First-principles data

DFT-r2SCAN run on monoclinic Na9LaSi4S12 (space group C2) finished: energy separation ΔE to the next valence band = 0.17 eV